Computed values

1. A15 IrNb3, Sn substituting for Ir (Sn_Ir), 1 in every 8 substituted: r2SCAN ΔE_sub 1.52 eV
2. trigonal ZnBeTe2 (P3m1), (11-20) face, thickness t = 10.3 Å: HLE17 conduction band minimum below the vacuum level 3.90 eV
3. La3NdTe4Cl4 (I4mm): PET-OMat-S (machine-learned potential) volume per atom 28.5 Å^3/atom
4. Pt5In2 (Cccm): HSE06 density of states N(E) averaged over approximately EF ± 0.4 eV 0.346 states/eV per atom
5. Nb6CP2 (C2/m), Ta substituting for Nb (14-fold site), 1 in 18: r2SCAN ΔE_sub 0.08 eV
6. rhombohedral HgNa3F6 (R3), neutral Cu interstitial defect (Cu_i), 30-atom simulation cell: r2SCAN+D4 density of states N(E) averaged over approximately EF ± 0.4 eV 0.032 states/eV per atom, spin polarization near EF -22.46 %, total spin moment per cell 2 μ_B, maximum local spin moment 1.194 μ_B
7. tetragonal Ga2MnCr3 (P4mm), Ge substituting for Ga (Ge_Ga) (next to 6 Cr, 4 Ga and 4 Mn), 1 in every 8 substituted: PBEsol ΔE_sub 0.09 eV
8. trigonal BiPbSbO6 (P312): MACE-MPA-0 (machine-learned potential) polycrystalline transverse sound velocity 2.252 km/s, Debye characteristic temperature from elastic data 296.6 K
9. orthorhombic Sn4Cu11Ni (Pmm2), neutral Sn-on-Cu antisite defect (Sn_Cu) (site 2 of 6), 32-atom cell, chemical potentials of the pure elements: PET-OMat-S (machine-learned potential) ΔEf 1.13 eV
10. corundum-type V2O3 (R-3c), (10-11) surface, 6.0 Å film: PBEsol+SOC density of states N(E) averaged over approximately EF ± 0.2 eV 0.484 states/eV per atom, maximum local spin moment 2.083 μ_B, magnitude of the largest atomic orbital magnetic moment 0.038 μ_B
11. trigonal Sn2LaBa3O9 (P-3m1), Ga substituting for Sn (Ga_Sn), 1 in every 4 substituted: PBEsol ΔE_sub 1.62 eV
12. orthorhombic Ga5P3As2 (Imm2), (100) face, thickness t = 7.8 Å: HISS conduction band minimum below the vacuum level 3.84 eV
13. tetragonal Zn8Pt (I4/mmm): PBEsol density of states N(E) averaged over approximately EF ± 0.4 eV 0.260 states/eV per atom
14. tetragonal Pd4Pt5Rh (P4/mmm), (110) face, thickness t = 5.8 Å: r2SCAN mean nearest-neighbour (NN) spacing 2.700 Å, film thickness measured between the outermost atomic centers 4.027 Å, shortest interatomic distance 2.639 Å
15. hexagonal Co6TaSi6 (P6/mmm): PBEsol lowest zone-centre optic mode frequency (negative when imaginary) -51.34 cm^-1
16. monoclinic Au2Pd8Te (C2/m), (110) face, thickness t = 11.6 Å: r2SCAN density of states N(E) averaged over approximately EF ± 0.2 eV 0.759 states/eV per atom
17. tetragonal AlMn3Cr2 (P4/mmm), (110) face, thickness t = 5.9 Å: r2SCAN (remark: doubtful) E_surf 1.23 J m-2
18. Mg2OS (Pmmn), As substituting for S, 1 in 8: PBEsol ΔE_sub 3.30 eV
19. monoclinic HgMg3Se4 (Cm): PET-OMAD-S (machine-learned potential) volume per atom 26.8 Å^3/atom
20. cubic BaF2 (Fm-3m), (110) surface, 8.7 Å film: r2SCAN+rVV10 E_surf 0.59 J m-2 [experiment: BaF2 (Fm-3m): surface energy 0.28 J/m² (experimental)]
21. tetragonal PbCa7O4Po4 (I-42m): r2SCAN formation energy from the elements -2.17 eV atom⁻¹
22. rhombohedral Ta4Hf3C7 (R-3m), B substituting for C (B_C) (site 4 of 4), 4.76% B doping: r2SCAN a-axis lattice constant 3.213 Å, lattice constant c 55.00 Å, mean dopant-site bond length (CN = 6) 2.260 Å, change in cell volume per atom 0.390 %
23. MgLaZn2In (I-4m2), (100) surface, 8.8 Å film: HSE12+SOC (remark: doubtful: it includes the strain energy of another functional's geometry) E_surf 1.07 J m-2
24. tetragonal SnO, atomically thin sheet, 3 ML: rev-vdW-DF2 conduction band minimum below the vacuum level 3.82 eV [experiment: SnO (P4/nmm): electron affinity 3.8 eV (printed film about 4 nm thick, UPS)]